With HSE, we obtain for a thin film exposing the (110) face of AgIn$_{5}$ (thickness ≈ 9 Å) a work function of 4.01 eV.

Calculations on the (110) surface of TiNb2Mo (Fm-3m) (6.8 Å film) with DFT-LDA yield a work function of 4.76 eV.

With r²SCAN, we obtain for a (110) slab of AlIrMgZr (F$\bar{4}$3m, No. 216) (film thickness 9.0 Å) a work function of 3.68 eV.

With GGA-PBEsol, we obtain for a thin film exposing the (10$\bar{1}$0) face of Ag$_{6}$Ba$_{2}$La (thickness ≈ 7 Å, indexed as {11-20} in the underlying hexagonal cell) a work function of 2.94 eV.

With r2SCAN+rVV10+SOC, we obtain for a (100) slab of PSb$_{2}$Y$_{3}$ (I4/mmm, No. 139) (film thickness 8.4 Å) a work function of 3.82 eV.

Calculations on a thin film exposing the (110) face of NiRh$_{5}$ (film thickness ~8 Å, {100}-oriented with respect to the parent cubic axes, Pd in place of the outermost Ni) with HSE yield a work function of 5.18 eV.

With HSE, we obtain for a (100) slab of Al$_{3}$Ru$_{4}$W (I4/mmm, No. 139) (film thickness 8.5 Å) a work function of 4.78 eV.

With r²SCAN, we obtain for a (001) film of Li2CuSn2 (about 10 Å thick) a work function of 3.89 eV.

With GGA-PBEsol, we obtain for a thin film exposing the (010) face of FePt$_{3}$V$_{2}$ (~11 Å thick ({110} of the parent tetragonal lattice)) (remark: not the ground state; doubtful) a work function of 4.91 eV.

Calculations on a (010) slab of La$_{2}$Pd$_{2}$RhSn$_{3}$Y (Amm2, No. 38) (film thickness 19.6 Å) with GGA-PBEsol yield a work function of 2.77 eV.

Calculations on the (10-10) surface of Zr2TiAl3 (P63/mmc) (9.3 Å film) with r2SCAN+SOC yield a work function of 3.86 eV.

With DFT-LDA, we obtain for a (100) slab of Rh$_{2}$ScSi$_{2}$ (I4/mmm, No. 139) (film thickness 3.9 Å) a work function of 4.67 eV.

Calculations on a thin film exposing the (0001) face of Au$_{2}$Pt$_{3}$ (film thickness ~12 Å, {111}-oriented with respect to the parent cubic axes, Pd in place of the outermost Pt) with HSEsol (remark: doubtful) yield a work function of 5.40 eV.

With optB88-vdW, we obtain for a thin film exposing the (10$\bar{1}$0) face of AgHfZn (ca. 13 Å thick, in the ordered crystal's own setting, outermost Ag sites occupied by Cd) a work function of 4.47 eV.

Calculations on a (010) slab of AgFeY$_{3}$ (P2$_{1}$/m, No. 11) (film thickness 5.7 Å) with HSE yield a work function of 2.84 eV.

Calculations on a thin film exposing the (110) face of Ti$_{3}$V (thickness ≈ 11 Å) with DFT-LDA yield a work function of 3.61 eV.

With r²SCAN, we obtain for a (010) slab of MoO$_{8}$VW$_{2}$ (Cmm2, No. 35) (film thickness 10.2 Å) a work function of 5.46 eV.

Calculations on a (010) slab of CaGaIrSn (Cmc2$_{1}$, No. 36) (film thickness 10.5 Å) with HSE yield a work function of 3.00 eV.

With r²SCAN, we obtain for a (110) slab of Au$_{2}$La$_{8}$Pt (C2/m, No. 12) (film thickness 5.0 Å) a work function of 2.63 eV.

With GGA-PBEsol, we obtain for the (100) surface of VPtB (Cmcm) (9.3 Å film) a work function of 4.89 eV.

Calculations on a (001) slab of Ag$_{2}$IrZn$_{8}$ (Immm, No. 71) (film thickness 11.4 Å) with DFT-LDA yield a work function of 4.03 eV.

With GGA-PBEsol, we obtain for a (001) slab of Co$_{3}$FeGe (Cmcm, No. 63) (film thickness 4.0 Å) a work function of 4.81 eV.

Calculations on a thin film exposing the (100) face of AlGa$_{3}$Zr$_{3}$ (ca. 10 Å thick, in the ordered crystal's own setting, outermost Al sites occupied by In) with vdW-DF2 yield a work function of 4.15 eV.

With r²SCAN, we obtain for a (010) slab of CoCrP$_{2}$ (P2$_{1}$/m, No. 11) (film thickness 9.2 Å) (remark: doubtful) a work function of 4.78 eV.

With GGA-PBEsol, we obtain for a (100) slab of AgCu$_{3}$ (P4/nmm, No. 129) (film thickness 8.2 Å) a work function of 4.50 eV.

Calculations on a (110) slab of MgRh$_{5}$Zr$_{4}$ (P4/mmm, No. 123) (film thickness 9.2 Å) with r2SCAN+rVV10 yield a work function of 4.08 eV.

With DFT-LDA, we obtain for a thin film exposing the (110) face of AlCr$_{4}$ (film thickness ~9 Å, {310}-oriented with respect to the parent cubic axes, Mn in place of the outermost Cr) (remark: doubtful: the pseudopotential, basis or grid may have caused an error) a work function of 3.63 eV.

Calculations on the (101) surface of YHfCu4 (P4/mmm) (9.3 Å film) with HSE12s yield a work function of 4.18 eV.

Calculations on a (11$\bar{2}$0) slab of SbTeY$_{2}$ (R$\bar{3}$m, No. 166) (film thickness 4.3 Å) with GGA-PBEsol yield a work function of 3.41 eV.

Calculations on a thin film exposing the (10$\bar{1}$0) face of PbYbZn (thickness of about 8 Å, with substitution of the outermost Zn by Hg) with HSE12 yield a work function of 4.47 eV.

Calculations on N at the S position (N$_\text{S}$) in a sheet of germanium monosulfide (GeS) (with 11.1% nitrogen) with HSE (remark: doubtful: a missing or small moment may come from starting with too little spin, or none) yield a work function of 6.20 eV.

With HSE, we obtain for a thin film exposing the (100) face of InSc$_{2}$Zr (~13 Å thick ({110} of the parent tetragonal lattice), outermost Sc replaced by Ti) a work function of 3.67 eV.